First-principles data

* amorphous In-Zn mixed oxide with a molar In-to-Zn ratio of 1:5, O atom (bonded to 2 In and 2 Zn; 3.89 Å from the defect) at interstitial H (charge -1; as H on metal; nearest metals Zn at 1.6 Å, Zn at 1.7 Å, Zn at 2.7 Å, Zn at 2.8 Å and In at 2.8 Å): HSE06 on r2SCAN geometries (remark: such values missed their lab check; a learned potential made the glass; usually not the lowest form at this charge) nuclear quadrupole coupling constant C_Q of ¹⁷O 3.09 MHz
* amorphous InGaZnO4 of low density (4.75 g/cm³), O atom (bonded to 1 In and 2 Ga; 2.45 Å from the defect) at an O vacancy (charge +2; the missing O was bonded to 3 In; nearest metals In at 2.2 Å, In at 2.3 Å, In at 2.6 Å, Ga at 3.3 Å and Zn at 3.7 Å): LAK on r2SCAN geometries (remark: such values missed their lab check; a learned potential made the glass; includes a lasting rearrangement of the glass) nuclear quadrupole coupling constant C_Q of ¹⁷O 2.67 MHz